DFT results

formula & symmetry & method & remark & energy of formation [eV/atom] \\
\hline
AlIn4AsSb4 & No. 160 & PBEsol+D3(BJ) & doubtful: it includes the strain energy of another functional's geometry & 0.00 \\